CsVS3 (space group C2221) / PET-OMat-S (machine-learned potential) / formation energy per atom: -0.98 eV atom⁻¹
lanthanum scandium carbide LaScC (space group Pmmn) / PET-OMat-S (machine-learned potential) / formation energy per atom: -0.32 eV atom⁻¹
CaMgO2 (space group P4/nmm) / SevenNet-l3i5 (machine-learned potential) / formation energy per atom: -2.60 eV atom⁻¹
lanthanum iron aluminum carbide La2Fe2Al2C (space group C2/m) / SevenNet-l3i5 (machine-learned potential) / formation energy per atom: -0.43 eV atom⁻¹
Ga2Na2S3Se (space group R3m) / LDA (remark: doubtful: it includes the strain energy of another functional's geometry) / formation energy per atom: -0.31 eV atom⁻¹
Zn2CdRbCsO4 (space group Cm) / r²SCAN / formation energy per atom: -1.43 eV atom⁻¹
Pb2Mg2Se3Te (space group Cm) / PET-OMAD-S (machine-learned potential) / formation energy per atom: -0.77 eV atom⁻¹
InBaSiH (space group P3m1) / RPA@r2SCAN / formation energy per atom: -0.41 eV atom⁻¹
AlInBP3 (space group Cm) / PBEsol / formation energy per atom: -0.23 eV atom⁻¹
AgCs5O2Te (space group P4/mmm) / AM05 (remark: doubtful: it includes the strain energy of another functional's geometry) / formation energy per atom: -0.95 eV atom⁻¹
BaMgBiF (space group P4/nmm) / r²SCAN / formation energy per atom: -2.11 eV atom⁻¹
NbSi2C3 (space group P63mc) / r2SCAN+SOC / formation energy per atom: -0.08 eV atom⁻¹
L12 Pd3Pt / SCAN / formation energy per atom: -0.03 eV atom⁻¹
AlAuSeS (space group P-1) / PET-OMat-S (machine-learned potential) / formation energy per atom: -0.59 eV atom⁻¹
Hf3AgGa2 intermetallic (space group P4/mmm) / HSE06 / formation energy per atom: -0.26 eV atom⁻¹
InNiSn intermetallic (space group P4/nmm) / LDA (remark: doubtful: it includes the strain energy of another functional's geometry) / formation energy per atom: -0.11 eV atom⁻¹
HfTaAl intermetallic (space group Ima2) / MACE-MPA-0 (machine-learned potential) (remark: doubtful: it relaxed to a cell whose proportions differ from the given one's by over 8%) / formation energy per atom: -0.18 eV atom⁻¹
AgScBaS2Te (space group Cmcm) / SevenNet-0 (machine-learned potential) / formation energy per atom: -1.35 eV atom⁻¹
AlB4N5 (space group Imm2) / r2SCAN+D4 (remark: doubtful: it includes the strain energy of another functional's geometry) / formation energy per atom: -1.27 eV atom⁻¹
Ga3Zn3SbAs2S3 (space group Cm) / SCAN+rVV10 (remark: doubtful: it includes the strain energy of another functional's geometry) / formation energy per atom: -0.55 eV atom⁻¹
Sr2MnZnO2Se2 (space group Cm) / PBEsol / formation energy per atom: -1.76 eV atom⁻¹
Na2YBiO4 (space group P2/m) / WC / formation energy per atom: -2.25 eV atom⁻¹
Al2Ag2SO3 (space group Pc) / HSE06 / formation energy per atom: -1.72 eV atom⁻¹
MgHg4SeTe4 (space group R3m) / r²SCAN / formation energy per atom: -0.37 eV atom⁻¹
strontium nickel copper silicide SrNiCuSi (space group R3m) / r²SCAN / formation energy per atom: -0.41 eV atom⁻¹
titanium palladium silicide Ti2PdSi2 (space group Immm) / LDA / formation energy per atom: -0.81 eV atom⁻¹
HfRe intermetallic (space group Pm-3m) / r²SCAN / formation energy per atom: -0.33 eV atom⁻¹
LaScMo10 intermetallic (space group I4/mmm) / LDA (remark: doubtful: it includes the strain energy of another functional's geometry) / formation energy per atom: 0.18 eV atom⁻¹
barium palladium oxide Ba2PdO4 (space group Cmmm) / r²SCAN / formation energy per atom: -1.81 eV atom⁻¹
LaAlB2O6 (space group R-3) / SevenNet-0 (machine-learned potential) / formation energy per atom: -2.96 eV atom⁻¹
PbAg2BeTe3Se (space group P1) / HSE06 / formation energy per atom: -0.26 eV atom⁻¹
Be4Li2NaKP4 (space group C2/m) / optB88-vdW (remark: doubtful: it includes the strain energy of another functional's geometry) / formation energy per atom: -0.60 eV atom⁻¹